According to r2SCAN+rVV10, the reaction Ru(EtCp)2 → C14H17Ru* + H* (by C-H scission; Ru(EtCp)2 = bis(ethylcyclopentadienyl)ruthenium) at a full inhibitor layer of benzotriazole (bound by benzotriazole → C6H5N3*; 1.9 per nm²) on pristine Ru(0001) (1.57 nm² periodic slab model) has a Bader net atomic charge of the reacting Ru at the saddle point of 0.09 e, a Bader net atomic charge of the reacting C at the saddle point of -0.26 e and a Bader net atomic charge of the reacting H at the saddle point of 0.00 e.